SiHCl3* on Si-terminated tetragonal MoSi2(112) precovered with 16.9 Si*/nm², 1.24 nm² cell / rev-vdW-DF2 (remark: the surface itself rearranges; the layer rearranges into a lower form than its reference; the layer has a lower arrangement that the search missed) / maximum Cl–Si bond distance in the adsorbate: 2.05 Å / Si-H bond length of the adsorbed species: 1.48 Å
SiCl4 on the Ni/Si-terminated (111) facet of NiSi after preadsorption of 1.9 Cp rings per nm², 1.54 nm² cell / rev-vdW-DF2 / maximum Cl–Si bond distance in the adsorbate: 2.04 Å